DFT results

r2SCAN+rVV10 with HSE06 band edges predicts that Mg_Cu in SrCuSb (P6_3/mmc) has a trap level E_t − E_v (1+/0) of 0.37 eV and a trap depth E_c − E_t (1+/0) of 0.03 eV.
r2SCAN+rVV10 with HSE06 band edges predicts that Ni_W in 2H-WSe2 (remark: further charges may be stable) has a trap level E_t − E_v (1+/0) of 0.19 eV, a trap depth E_c − E_t (1+/0) of 1.31 eV, a trap level E_t − E_v (0/1−) of 0.65 eV, a trap depth E_c − E_t (0/1−) of 0.85 eV, a trap level E_t − E_v (1−/2−) of 1.28 eV and a trap depth E_c − E_t (1−/2−) of 0.22 eV.
HSE06 hybrid DFT gives V_P in zinc-blende GaP (remark: further charges may be stable) a trap level E_t − E_v (2−/3−) of 2.17 eV and a trap depth E_c − E_t (2−/3−) of 0.09 eV.
r2SCAN with HSE06 band edges predicts that H_i in RhF3 (R-3c) has a trap level E_t − E_v (1+/0) of 2.06 eV and a trap depth E_c − E_t (1+/0) of 1.08 eV.
r2SCAN+rVV10 with HSE06 band edges gives N_S in Ta2PdS6 (C2/m) (site 4i at 0.34 0 0.46) a trap level E_t − E_v (0/1−) of 0.01 eV and a trap depth E_c − E_t (0/1−) of 0.29 eV.
r2SCAN+rVV10 with HSE06 band edges gives Co_Zn in CaZn2Sb2 (P-3m1) (remark: further charges may be stable) a trap level E_t − E_v (0/1−) of 0.10 eV and a trap depth E_c − E_t (0/1−) of 0.41 eV.
r2SCAN meta-GGA gives N_O-Na_Zn in wurtzite ZnO (remark: at or just beyond a band edge in HSE06) a trap level E_t − E_v (1−/2−) of 1.90 eV.
r2SCAN meta-GGA gives Zr vacancy in monoclinic ZrO2 (P21/c) (remark: the host may rearrange around v_Zr(0); the host may rearrange around v_Zr(-1); v_Zr can rearrange into a lower defect) a trap level E_t − E_v (0/1−) of 1.13 eV.
HSE06 hybrid DFT predicts that interstitial H in SrSeO3 (P21/m) has a trap level E_t − E_v (1+/1−) of 3.22 eV and a trap depth E_c − E_t (1+/1−) of 1.93 eV.
HSE06 hybrid DFT gives S on As's site in GeSi2As3 (C2/m) (site 4i at 0.33 0 0.33) a trap level E_t − E_v (1+/0) of 1.21 eV and a trap depth E_c − E_t (1+/0) of 0.04 eV.
HSE06 hybrid DFT predicts that interstitial Ga in monoclinic Ga2S3 (Cc) (remark: further charges may be stable) has a trap level E_t − E_v (3+/1+) of 1.45 eV, a trap depth E_c − E_t (3+/1+) of 1.50 eV, a trap level E_t − E_v (1+/1−) of 2.40 eV and a trap depth E_c − E_t (1+/1−) of 0.55 eV.
HSE06 hybrid DFT predicts that Sb_Al in InAl2Sb3 (Cc) (site 4a at 0.0 0.42 1.0) has a trap level E_t − E_v (2+/1+) of 0.60 eV, a trap depth E_c − E_t (2+/1+) of 1.02 eV, a trap level E_t − E_v (1+/0) of 1.00 eV, a trap depth E_c − E_t (1+/0) of 0.62 eV, a trap level E_t − E_v (0/1−) of 1.54 eV and a trap depth E_c − E_t (0/1−) of 0.08 eV.